{"formula": "AgInGeSe4", "sg": "No. 82", "xc": "DFT (r2SCAN)", "refractive indices for light polarised (across c)": 2.808, "refractive indices for light polarised (along c)": 2.804}